First-principles data

BiAgOSe in P4/nmm, tetragonal, neutral missing bismuth atom, cell size N_atoms = 32 / r2SCAN / mean outward shift of the defect site's first shell of neighbours: 0.219 Å / largest shift of a host atom: 0.221 Å